DFT results

Q: What does r²SCAN+U give for V$_2$SiO$_4$ (#51)?
A: The magnetic moment per atom is 0.00 μB per atom.

Q: What does r2SCAN meta-GGA give for FeNiB (#69)?
A: The magnetic moment per atom is 0.84 μB per atom.

Q: What does r2SCAN meta-GGA give for CuZnSn (F-43m)?
A: The magnetic moment per atom is 0.00 μB per atom.

Task: estimate the r²SCAN+U result for Ti$_5$O$_8$ (#1).
Answer: magnetic moment per atom 0.00 μB per atom

Q: What does r²SCAN+U give for Ca$_3$Fe$_4$V$_6$O$_{24}$ (#2)?
A: The magnetic moment per atom is 0.00 μB per atom.

Task: estimate the r²SCAN+U+rVV10 result for NiSb$_3$O$_6$ (#147).
Answer: magnetic moment per atom 0.00 μB per atom

Task: estimate the r2SCAN meta-GGA result for HfSi$_6$ (#65).
Answer: magnetic moment per atom 0.00 μB per atom

Q: What does r2SCAN meta-GGA give for Tl$_2$Ba$_2$GeSe$_5$ (#4)?
A: The magnetic moment per atom is 0.00 μB per atom.

Q: What does r2SCAN meta-GGA give for Na7VO6 (P213)?
A: The magnetic moment per atom is 0.00 μB per atom.

Task: estimate the r²SCAN+U result for Fe$_3$ScO$_6$ (#33).
Answer: magnetic moment per atom 0.00 μB per atom

Task: estimate the r²SCAN+rVV10 result for AuCrSnTe$_5$ (#65).
Answer: magnetic moment per atom 0.00 μB per atom

Task: estimate the r2SCAN meta-GGA result for SrLa3SbSe4 (C2/c).
Answer: magnetic moment per atom 0.00 μB per atom